First-principles data

Within GGA-PBEsol, W3Si2 (P4/mbm) (-1% biaxial strain in the (001) plane) is found to have a V/N of 14.1 Å³ per atom.

α-MoB₂ (P6/mmm, hexagonal) (-0.5% uniaxial strain along [1-100]) was studied in r²SCAN, where its near-Fermi-level density of states (DOS, window half-width ≈ 0.2 eV) equals 0.475 states/eV per atom, its Fermi-surface average of vF equals 6.710 10⁵ m/s, its E_strain equals 0.345 meV/atom and its σ (uniaxial, tension positive) equals -2.499 GPa.

PdMnTe (R3m, rhombohedral) was studied in PBEsol+SOC, where its magnetization M equals 0.00 μB/atom.

Within r²SCAN, CrNa₃Br₆ (P-31c, trigonal) is found to have a me* of 4.97 m0.

Pb2Ge3 (R3m) was studied in LAK, where its near-Fermi-level density of states (DOS, window half-width ≈ 0.2 eV) equals 0.116 states/eV per atom.

Au₃Mo (Pmmn, orthorhombic) was studied in r²SCAN (remark: doubtful: it includes the strain energy of another functional's geometry), where its formation energy per atom equals 0.35 eV/atom.

MoNb (C2/m, monoclinic) was studied in HSEsol (remark: without LO-TO splitting), where its ω_max(Γ) equals 261 cm-1.

Mo₇Mn (P4/mmm, tetragonal) was studied in PET-OMat-S (machine-learned potential), where its min. optical phonon freq. at Γ (imag. as negative) equals 103.8 cm-1.

Within LDA, Pb2ZnO2Cl2 (C2/m) is found to have a calculated band gap Eg of 2.33 eV.

Within HSE06, La₄Mg₄N₄SO₃ (Cm, monoclinic) is found to have a calculated band gap Eg of 1.91 eV.

Within GGA-PBEsol, MoV₂NiO₆ (R3, rhombohedral) (remark: not the ground state) is found to have a V/N of 9.6 Å³ per atom.

Hf2TeSe (P-6m2) was studied in MS2, where its near-Fermi-level density of states (DOS, window half-width ≈ 0.2 eV) equals 0.313 states/eV per atom and its Fermi-surface average of vF equals 4.179 10⁵ m/s.

Within LDA, Cu₂NaRbH₄ (F-43m, cubic) is found to have a calculated band gap Eg of 1.52 eV.

Au₃RbS₂ (C2/m, monoclinic) was studied in GGA-PBEsol, where its V/N equals 27.0 Å³ per atom.

Within BEEF-vdW, ScRhCoSi2 (C2) (remark: doubtful: it includes the strain energy of another functional's geometry) is found to have an energy difference ΔE with respect to the I-4m2 ordered configuration of -7.515 meV/atom.

LaNiO2 (P4/mmm) (at 15 GPa) was studied in OFR2, where its V/N equals 11.8 Å³ per atom.

Within r²SCAN, Zn₆Au₈TiHf (Cmmm, orthorhombic) (+2.4% uniaxial strain along [100]) is found to have a first-shell Au bond distance (max.) of 3.305 Å and a ⟨ε⊥⟩ of -1.028 %.

AlTi₂Si₂ (Immm, orthorhombic) was studied in LDA (VWN), where its near-Fermi-level density of states (DOS, window half-width ≈ 0.2 eV) equals 0.519 states/eV per atom.

MnAg₂BaS₄ (I222, orthorhombic) (+2.25% shear strain between [001] and [100]) was studied in GGA-PBEsol, where its magnetization M equals 0.39 μB/atom.

CdAg3 (P63/mmc) was studied in GGA-PBEsol, where its V/N equals 17.3 Å³ per atom.

Al₅NbW₂ (I4/mmm, tetragonal) was studied in GGA-PBEsol, where its near-Fermi-level density of states (DOS, window half-width ≈ 0.2 eV) equals 0.546 states/eV per atom, its modulus of rigidity (Hill average) equals 59.05 GPa, its Young's modulus (Voigt–Reuss–Hill average) equals 158.1 GPa, its elastic stiffness coefficient c11 equals 207.1 GPa, its elastic stiffness coefficient c12 equals 190.8 GPa and its elastic stiffness coefficient c13 equals 105.3 GPa.

C₁₆H₁₄IN₃S₂ (P1, triclinic) (at 6 GPa) was studied in HSE06+D3(BJ), where its calculated band gap Eg equals 3.16 eV.

Al₂Te₃ (Imm2, orthorhombic) (on the lattice of Ga2Te3) was studied in GGA-PBEsol, where its nearest-neighbor distance averaged over all atoms equals 2.592 Å and its mean Al-site bond distance (CN = 4) equals 2.634 Å.

Within rSCAN, SiO₂ (P6₂22, hexagonal) (remark: doubtful: it includes the strain energy of another functional's geometry) is found to have a total energy with respect to the Fd-3m structure of -16.93 meV/atom.

Within r²SCAN, Sn₂CoLa₆ (P-62m, hexagonal) is found to have a calculated band gap Eg of 0.00 eV.

Cd₂Pb₃S₃Te₂ (R3m, rhombohedral) was studied in r²SCAN, where its calculated direct band gap equals 1.180 eV.

Within GGA-PBEsol, Ni₅Nb₂Ta₂ (Immm, orthorhombic) is found to have a near-Fermi-level density of states (DOS, window half-width ≈ 0.2 eV) of 0.940 states/eV per atom.

Within optB86b-vdW+U+SOC, GdOCl (P4/nmm) (+3% uniaxial strain along [001], other dimensions held) is found to have a magnetization M of 2.32 μB/atom.

Within HSE06, Ag2ZnSnS3Te (Cm) (+4.5% shear strain between [100] and [010]) is found to have a calculated direct band gap of 0.959 eV, an E_strain of 1.431 meV/atom and a τ of 0.407 GPa.

MgCa₂Se₃ (Immm, orthorhombic) was studied in HSE06, where its calculated band gap Eg equals 3.25 eV.

SnInAu₈Pd₂ (P-1, triclinic) (-2.25% biaxial strain in the (001) plane) was studied in r²SCAN, where its unit-cell edge length a equals 5.131 Å, its lattice constant b equals 6.170 Å, its unit-cell edge length c equals 7.259 Å, its theoretical density equals 15.89 g/cm^3, its nearest-neighbor distance averaged over all atoms equals 2.796 Å and its shortest Sn–X distance (X in the first shell) equals 2.779 Å.

Al₃GaInP₅ (R3m, rhombohedral) (+1.2% biaxial strain in the (0001) plane) was studied in GGA-PBEsol, where its V/N equals 21.7 Å³ per atom.